Simulation summary

formula  system  method  remark  isotropic hyperfine coupling A_iso of the ⁷³Ge nucleus [MHz]  ⁷³Ge anisotropic hf coupling A_aniso (A∥ = A_iso + 2A_aniso) [MHz]
Ge  P(Ge)–Bi(Ge) center, at the measured lattice, charge +1, spin 1/2, about Cs symmetry, nucleus: Ge with 4 Ge at 2.43 to 2.44 Å, 3.76 Å from the atom with the most spin, mean of 2 alike  DFT-HSE06  this charge is never the stable one; rough, as it's sensitive to the k-mesh; the isotropic part lacks core polarization  -9.97  -0.27